Within r2SCAN+rVV10, the reaction SiH4(g) + Cl* → SiH3* + HCl(g) (exchange with a surface group; the two bonds swap partners) at a surface Ge atom next to Ge on chlorine-covered silicon (001) 2×1 surface (surface cell area 2.36 nm²) (remark: not checked against measurements; includes a rearrangement after desorption; other bonds change too) is found to have an energy of desorption of the gaseous product of -0.11 eV.
The etch step (*O)2Si(CH3)2 + HF(g) + HF(g) → (*O)SiF(CH3)2 + *OH + HF(g) (HF breaking the Si-O back bond, with a second HF as the proton's relay) on amorphous SiO<sub>2</sub> slab with 4.1 Si-bound CH<sub>3</sub> groups per nm² of surface (at the Si atom initially bonded to two O (1.64, 1.65 Å) and two C (1.84, 1.85 Å), 1.65 Å bond cleaved, 1.45 nm² surface cell) was studied in HSE06-D3(BJ)//r2SCAN+rVV10 (remark: not checked against measurements; a better way to the gas may need less; may include the release of crowding strain; one patch of a glass that a learned potential made; one site of one small amorphous model), where its desorption energy E<sub>des</sub> of the volatile product equals 0.16 eV.
The etch step *RuF3 + *F → RuF4(g) (the Ru is an adatom, and takes F from the terrace) on Ru(0001) with a terrace F density of 1.0 per nm² (surface unit cell of 1.01 nm²) was studied in r2SCAN+rVV10 (remark: not checked against measurements; a structure isn't fully relaxed; the open-shell product is less sure), where its ΔE<sub>des</sub> of the gaseous product equals 4.05 eV and its product desorption energy, starting from its lowest-energy adsorption mode found equals 4.17 eV.
Within HSE06-D3(BJ)//r2SCAN+rVV10, the reaction SiH4(g) + Cl* → H* + SiH3Cl(g) (exchange with a surface group; the two bonds swap partners) at a surface Si atom on chlorine-covered silicon (001)-2×1 surface with its in-plane lattice parameter changed by −3.0% (surface cell area 2.22 nm²) (remark: not checked against measurements; includes a rearrangement after desorption) is found to have an energy of desorption of the gaseous product of -0.22 eV.
Within HSE06-D3(BJ)//r2SCAN+rVV10, the reaction O-H* + O-MoO2Cl* → (O)2MoO2* + HCl (later ligand exchange; following O-H* + MoO2Cl2 → O-MoO2Cl* + HCl; the grafted Mo is bonded to two O of the surface) on hydroxylated m-HfO<sub>2</sub>(-111) with 2.3 terminal and 2.3 bridging OH groups per nm² (surface cell area 1.31 nm²) (remark: not checked against measurements; includes a rearrangement after desorption) is found to have an energy of desorption of the gaseous product of -1.15 eV.
Within HSE06-D3(BJ)//r2SCAN+rVV10 with a ωB97M-V cluster correction, the etch step (*N)2(*NH)SiF + HF(g) + HF(g) → (*N)(*NH)SiF2 + *NH + HF(g) (HF breaking the Si-N back bond (to *N), with a second HF as the proton's relay) on β-Si3N4(0001) with 6.0 OH and 6.0 NH per nm² (1.50 nm² cell) (remark: not checked against measurements; a better way to the gas may need less; the surface is metastable, as it has a lower form) is found to have a desorption energy E<sub>des</sub> of the volatile product of 0.25 eV.
Within RPBE//r2SCAN+rVV10, the reaction H* + H* → H2(g) (recombinative desorption) at neighbouring atoms of two dimers in one row (Si-H and Si-H) on otherwise clean silicon(001)-2×1 with one gallium atom in the nearest like top site not bonded to the site (surface cell area 2.36 nm²) (remark: not checked against measurements; a bare dimer is flat rather than buckled in some state; includes a rearrangement after desorption) is found to have an energy of desorption of the gaseous product of -0.55 eV.
Within ωB97M-V//r2SCAN+rVV10, the reaction O-H* + ZrCp(NMe2)3 → O-Zr(C5H5)(NMe2)2* + HNMe2 (first ligand exchange) on hydroxylated α-Al<sub>2</sub>O<sub>3</sub> substrate, (0001) face, bridging OH site density 15.3 nm⁻² (surface cell area 1.37 nm²) (remark: not checked against measurements; includes a rearrangement after desorption) is found to have an energy of desorption of the gaseous product of -0.38 eV.
The etch step *WOCl3 + *Cl → WOCl4(g) (the W is an adatom, and takes Cl from the terrace) on W(110) with a terrace Cl density of 3.5 per nm² (surface unit cell of 1.13 nm²) was studied in rev-vdW-DF2//r2SCAN+rVV10 (remark: not checked against measurements; its electronic state is in doubt), where its product desorption energy, starting from its lowest-energy adsorption mode found equals 4.60 eV.